At the DFT (r2SCAN) level, Ag7Al3 (Pmmn) shows a volume per atom of 16.5 Å3/atom.
At the DFT (r2SCAN) level, Cu2SnSeS2 (Cmc21) shows a volume per atom of 21.0 Å3/atom.